We ran r2SCAN meta-GGA on CrRh4 (I4/m) (-1% biaxial strain in the (001) plane) and found that its lattice constant a is 5.935 Å, its lattice constant c is 3.847 Å, its density is 11.37 g/cm³, its mean distance to the nearest neighbour is 2.640 Å, its shortest distance from Cr to its first shell of neighbours is 2.640 Å and its longest distance from Cr to its first shell of neighbours is 2.691 Å.

When HfZr2S2Te4 (Cm) (+2.4% biaxial strain in the (001) plane) is calculated with r2SCAN+D3(BJ), the lattice constant a is 20.58 Å, the lattice constant b is 3.971 Å, the lattice constant c is 6.495 Å, the density is 5.854 g/cm³, the mean distance to the nearest neighbour is 2.708 Å and the shortest distance from Zr to its first shell of neighbours is 2.551 Å.

When Mg2RhAl3 (R-3m) (at 20 GPa) is calculated with r2SCAN meta-GGA, the lattice constant a is 4.992 Å, the lattice constant c is 11.98 Å, the density is 4.481 g/cm³, the mean distance to the nearest neighbour is 2.593 Å, the shortest distance from Al to its first shell of neighbours is 2.462 Å and the longest distance from Al to its first shell of neighbours is 2.926 Å.

When C6H10Cl4N4Pd (P-1) (at 1.5 GPa) is calculated with HSE06+D3, the lattice constant a is 6.764 Å, the lattice constant b is 6.988 Å, the lattice constant c is 7.030 Å, the density is 2.211 g/cm³, the mean distance to the nearest neighbour is 1.269 Å and the mean distance from the Pd site to its 4 nearest neighbours is 2.294 Å.